Simulation summary

## LiMnPaS₄ (Imma)
r2SCAN results
hole effective mass along [100]: 0.68 m_0
m_h* along b: 2.9 m_0
hole effective mass along [001]: 15 m_0